DFT results

Q: What does r²SCAN give for Y2AgAu (space group P4/mmm)?
A: The Y 4d projected DOS at the Fermi level (states/eV per Y atom) is 0.74, the Ag 4d projected DOS at the Fermi level (states/eV per Ag atom) is 0.061 and the Au 5d projected DOS at the Fermi level (states/eV per Au atom) is 0.071.